Computed values

Ga-site Mg at a perfect 60° dislocation with Ga core in cubic GaAs in F-43m (Burgers vector 1/2⟨110⟩, line along ⟨110⟩, glide plane (111), core structure: glide set, with a 5/7 ring and a single period, one defect per 16.0 Å of line) was studied in HSE06 on r2SCAN geometries (remark: the same calculation in r2SCAN missed its lab check in Si; includes the potential of a charged line, which depends on the cell), where its binding energy to the dislocation (positive = attractive) at a Fermi level 0.17 eV above the VBM equals 0.71 eV and its binding energy to the dislocation (positive = attractive) at a Fermi level 1.08 eV above the VBM equals 0.70 eV.
Cl interstitial at the 90° Shockley partial dislocation in cubic Ge in Fd-3m (Burgers vector 1/6⟨112⟩, line along ⟨110⟩, glide plane (111), core structure: glide set, with the double-period reconstruction, one defect per 16.1 Å of line) was studied in dielectric-dependent r2SCAN hybrid on r2SCAN geometries (remark: the same calculation in r2SCAN missed its lab check in Si; an electronic state is unsure), where its segregation energy from the bulk (charge state +1) to the dislocation core (charge state -1), Fermi level at mid-gap, sign chosen so that positive means attraction equals 1.62 eV.